Simulation summary

r2SCAN meta-GGA predicts that TaCoSi in Pnma, no. 62 has a formation energy of -0.68 eV/atom.

DFT (PBEsol) predicts that PtAu in R-3m, no. 166 has a phonon-limited resistivity at 300 K along the best direction of 8.07 μΩ cm, a ratio of the highest to the lowest resistivity by direction of 1.01, a phonon-limited resistivity at 77 K by Ziman's formula of 1.63 μΩ cm, a rise of the phonon-limited resistivity with temperature at 300 K of 0.35 % per K, a Drude lifetime of the electrons at 300 K of 15.2 fs and a plasma energy in PBEsol of 6.30 eV.

isotropic Eliashberg theory in PBEsol gives CsCl-type LuPd a superconducting temperature by isotropic Eliashberg theory of 0.0 K.

r2SCAN meta-GGA gives In6MoO12 in R-3 a formation energy of -1.88 eV/atom.

DFT (PBE) predicts that CaRhBeSi₂ in P4/nmm, no. 129 has a volume of 15.9 Å³/atom.

derived from a calculation of effective masses (r2SCAN on HSE06's structure, without spin-orbit coupling) gives double perovskite Ba₂MgMoO₆ a ratio of the heavier carrier's mean mass to the lighter one's in r2SCAN of 1.90.

a learned potential, harmonic, on a structure that the potential relaxed and DFT didn't gives ClO₂F₇ in C2, no. 5 a lowest optical phonon at Γ (negative if imaginary) by a learned potential of -27 cm⁻¹, a highest phonon at Γ without the LO shift by a learned potential of 1307 cm⁻¹, a lowest phonon among the waves that double the cell (negative if imaginary) by a learned potential of -28 cm⁻¹, a most imaginary phonon (negative, or 0 if there is none) by a learned potential of -28 cm⁻¹ and a top of the phonon spectrum by a learned potential of 1316 cm⁻¹.

r2SCAN meta-GGA predicts that Li₆NiZn₂Ge₃ in Imm2, no. 44 has a computed band gap of 0.00 eV.

DFT (PBEsol) gives LiCuP in P4/nmm, no. 129 a density of 4.12 g/cm³ and a states at Fermi level of 0.34 per eV per atom.

r2SCAN meta-GGA gives Sr2GeTe in Cmcm a volume of 33.6 Å³/atom.

r2SCAN meta-GGA gives K₂Cd(TeO₃)₂ in R-3m, no. 166 a net magnetic moment of 0.00 μB/atom.

r2SCAN meta-GGA gives Re₂BeSi in Fm-3m, no. 225 a density of 13.92 g/cm³, a cohesive energy of 5.88 eV/atom and a states at Fermi level of 0.84 per eV per atom.

r2SCAN meta-GGA predicts that PtGe₂Se₄ in P2/m, no. 10 has a computed band gap of 0.78 eV.

r2SCAN meta-GGA predicts that Sr₂Mn₂OSe₂F₂ in I4/mmm, no. 139 has a density of 5.10 g/cm³, an energy above competing phases of -9 meV/atom and a cohesive energy of 4.77 eV/atom.

r2SCAN+rVV10 with independent particles and G0W0's gap, where absorption reaches 1 per μm gives Rb2NaGaSb2 in Ibam (remark: by direct transitions alone, 0.31 eV above the indirect gap) a photon energy at which absorption reaches 1 per μm of 1.92 eV.

r2SCAN+rVV10 predicts that KIr₂Te₂ in I4/mmm, no. 139 has a formation energy of -0.08 eV/atom.

r2SCAN+rVV10 predicts that Rb₃TaO₄ in P2₁3, no. 198 (remark: without LO-TO splitting) has a highest zone-center phonon frequency of 857 cm-1.

r2SCAN+rVV10 predicts that LiPbSb₂ in P4/mmm, no. 123 has a volume of 26.0 Å³/atom.

r2SCAN meta-GGA gives Ca3Pb in Pm-3m a density of 4.25 g/cm³, an energy above competing phases of 53 meV/atom, a cohesive energy of 2.75 eV/atom and a states at Fermi level of 0.07 per eV per atom.

r2SCAN meta-GGA gives Li2MgF4 in P4122 a density of 2.71 g/cm³ and a cohesive energy of 4.64 eV/atom.

a calculation of effective masses (r2SCAN on HSE06's structure, without spin-orbit coupling) gives LiGaO2 in I-42d a mean hole mass of 2.32 mₑ, a density-of-states mass of the electrons of 0.41 mₑ, an electron mass in the lightest direction of 0.39 mₑ, an electron mass in the heaviest direction of 0.43 mₑ, an electrons' distance to the next band at their edge of 3.10 eV and a density-of-states mass of the holes of 6.63 mₑ.

r2SCAN meta-GGA gives SrLa₂Ga₂O₇ in I4/mmm, no. 139 a static dielectric constant of 30.0.

r2SCAN+D4 gives Si2OBr6 in R-3 a volume of 34.0 Å³/atom.

HSE06, on the structure from r2SCAN predicts that Tl2SrO2 in P-3m1 has an electronic permittivity in HSE06 of 5.85.